Compound, Symmetry, Case, Theory, Remark, "Binding energy to the step (from its best terrace site to its best step site, positive if it gathers at steps) [eV]", Change in the step energy per length (on moving the Sn from the terrace to the step) [meV/Å], Log10 of the ratio of its best step site's occupancy to its best terrace site's (dilute Boltzmann estimate at 25 °C), Log10 of the ratio of its best step site's occupancy to its best terrace site's (dilute Boltzmann estimate at 200 °C), Log10 of the ratio of its best step site's occupancy to its best terrace site's (dilute Boltzmann estimate at 400 °C)
cubic wolfram, No. 229, "Sn solute atom at the (110) surface, (5 4 -1) vicinal without reconstruction, 11.6 Å wide terraces separated by steps running along [1-11], Sn–Sn spacing 8.2 Å parallel to the steps", r2SCAN+rVV10 on rescaled PBEsol geometries, this method missed its lab check, 0.50, -60, 8.4, 5.3, 3.7